RbLi2NiF6 [P-1] by r2SCAN+U (remark: the magnetic order is undecided) → net spin moment 0.10 μ_B/atom
MnCrF4 [I4/mcm] by DFT-r2SCAN → volume 11.7 A^3/atom
NaGaS2 [I-42d] by DFT-r2SCAN → crystallographic density D_x 2.86 g/cc, decomposition energy (negative if stable) -32 meV atom⁻¹, atomisation energy per atom 3.59 eV per atom
Ag2MnTe2 [Cc] by DFT-r2SCAN → formation enthalpy -0.27 eV per atom
TlBiF4 [P-1] by DFT-r2SCAN → formation enthalpy -2.38 eV per atom
RbMn2FeS4 [P2] by DFT-r2SCAN → crystallographic density D_x 2.93 g/cc, atomisation energy per atom 4.00 eV per atom
LiAlS2 [Pna21] by DD-r2SCANH → calculated bandgap energy 6.33 eV
CuS2 [P-421m] by DFT-PBE → crystallographic density D_x 3.02 g/cc, decomposition energy (negative if stable) 45 meV atom⁻¹, atomisation energy per atom 3.30 eV per atom, density of states at the Fermi level 0.68 per eV per atom; vs measured: CuS2 (pyrite type, Pa-3): density = 4.24 g/cm³
RbInH2 [I41/amd] by GW (G0W0@r2SCAN) → calculated bandgap energy 1.38 eV
LaNi2Si2 [I4/mmm] by DFT-PBE → K_0 120 GPa
Pb2Te2O7 [Ima2] by r2SCANh → net spin moment 0.00 μ_B/atom
Ba2La2Co4O11 [Cmmm] by DFT-r2SCAN → formation enthalpy -2.29 eV per atom